Computed values

DD-RSH-CAM predicts that a Bi-on-S substitution in stibnite Sb₂S₃ (Wyckoff 4c, CN = 3 (Sb), d_avg = 2.75 Å) has a distance from the Bi atom to its nearest neighbour, S (charge +1) of 2.58 Å, a displacement of the Bi atom from the lattice site (charge +1) of 0.73 Å, a distance from the Bi atom to its nearest neighbour, Sb (charge -1) of 2.89 Å and a displacement of the Bi atom from the lattice site (charge -1) of 0.28 Å.